At the optB88-vdW level, a neutral Ta-on-Mo antisite in MoTaS4 in P-6m2 (24-atom cell, from the pure elements) (remark: doubtful: it includes the strain energy of another functional's geometry) shows a defect formation energy of -0.5 eV.
According to HSEsol, spinel Lu2MgS4 has a theoretical energy gap of 2.8 eV.